DFT results

r2SCAN meta-GGA predicts that MnCaB4 in Pbam, no. 55 has a magnetic moment per atom of 0.0 Bohr magnetons per atom.

r2SCAN meta-GGA gives Mg2BeTa6O11 in P3m1 a K0 of 210 GPa.

r2SCAN meta-GGA gives BiYRa2O6 in Fm-3m, no. 225 a magnetic moment per atom of 0.0 Bohr magnetons per atom.

r2SCAN meta-GGA predicts that the (01-11) Mg2SrN2 surface in P-3m1, no. 164 has a surface energy γ of 0.8 J m-2.

r2SCAN meta-GGA predicts that TaMg3ON3 in R3m, no. 160 has a calculated electronic band gap of 2.0 eV.

AMSET without the carriers' screening of phonons (r2SCAN's bands fitted to HSE06's, with spin-orbit coupling) gives tetragonal indium(III) sulfide (temperature: 900, bands: hse06, carriers: holes, doping: 19) a Seebeck coefficient calculated with AMSET at 900 K and a hole concentration of 10¹⁹ cm⁻³ of 508 μV K⁻¹, an AMSET power factor S²σ at optimal hole doping at 900 K of 1.6 μW/(cm K²), an AMSET best-axis power factor S²σ at optimal hole doping at 900 K of 2.2 μW/(cm K²), an AMSET p-type PF_best/PF_worst at 900 K and the optimal doping for the best axis of 3.9 and a p-type zT_max at 900 K for an assumed κ_lat of 0.14.

r2SCAN meta-GGA gives RhRuTc6Y4 in P-3m1, no. 164 a shear elastic modulus of 49 GPa and an E-modulus of 133 GPa.

r2SCAN+U predicts that Ga2ScCu3O6 in C2/m, no. 12 has a heat of formation of -1.9 eV atom⁻¹.